DFT results

| compound | space group | case | theory | result |
|---|---|---|---|---|
| KAgCO3 (potassium silver carbonate) | No. 54 | - | r2SCANh | computed largest Eg near the Fermi energy 3.538 eV; computed highest occupied to lowest unoccupied eigenvalue gap 3.538 eV |
| MgYAu2Zn2 | No. 164 | (11-20) surface, 8.9 Å film | GGA-PBEsol | electron work function 4.2 eV |